low-density amorphous InGaZnO<sub>4</sub> (4.75 g/cm³), O atom (bonded to 1 In and 2 Zn; 2.60 Å from the defect) at interstitial H (charge -1; as a hydroxyl; nearest metals Zn at 2.4 Å, Zn at 2.4 Å, Zn at 2.5 Å, Zn at 2.5 Å and Ga at 2.6 Å) | HSE06 on r²SCAN geometries (remark: such values missed their lab check; a learned potential made the glass; it may ionize in a larger cell; metals trap two of the electrons, and in HSE06 such forms are almost never as stable as charge +1) | ¹⁷O quadrupole coupling constant (C_Q) 4.00 MHz
monoclinic (P21/c) Hf0.5Zr0.5O2 with Al on 6.25% of the cation sites and Ta on 6.25% of the cation sites, stress-free, one quasi-random Hf14Zr14Al2Ta2O64 cell | DFT-HSE06 (remark: not checked against measurements) | calculated VBM–CBM gap (counting any defect levels) 5.24 eV
monoclinic HZO [Pc], platinum-for-hafnium substitution, net spin 1 μB at charge -1 and 0 μB at charge -2, in a metastable form at charge -1 | HISS | generalised configuration coordinate offset ΔQ between the -1 and -2 charge states 2.88 amu^½ Å | maximum atomic displacement between charge states -1 and -2 0.44 Å
gas-phase protolysis RuCp2 + HCOOH → Ru(HCOO)Cp + CpH | ωB97X-D3(BJ) | r(Ru–C) of the reacting bond in the first reactant 2.17 Å | MBO of the reacting Ru–C bond in reactant 1 2.44 | Hirshfeld charge of Ru in the first reactant 0.30 e | length of the hydrogen–oxygen bond that reacts in the second reactant 0.97 Å | Mayer bond index for the H-O bond that reacts in the second reactant 0.95